GaInCu$_2$Te$_4$ (I$\bar{4}$), +2.25% biaxial strain in the (110) plane, other dimensions held by MACE-MPA-0 (machine-learned potential) (remark: without LO-TO splitting) → highest zone-center phonon 167 cm-1